DFT results

GaGeTe in R-3m, point defect v_Ga, at the chemical potential limit most favorable to the defect; r²SCAN+rVV10 with HSE06 band edges (remark: further charges may be stable); defect formation energy ΔHD,q (q = 0, EF = EV) 1.42 eV; defect formation energy ΔHD,q (q = -1, EF = EV) 1.44 eV; defect formation energy ΔHD,q (q = -2, EF = EV) 2.08 eV; defect formation energy ΔHD,q (q = -3, EF = EV) 2.75 eV
AgAlTe2 in I-42d, point defect Sb_Te, at the chemical potential limit most favorable to the defect; r²SCAN+rVV10 with HSE06 band edges; defect formation energy ΔHD,q (q = +2, EF = EV) 1.69 eV; defect formation energy ΔHD,q (q = +1, EF = EV) 1.16 eV; defect formation energy ΔHD,q (q = 0, EF = EV) 0.94 eV; defect formation energy ΔHD,q (q = -1, EF = EV) 1.68 eV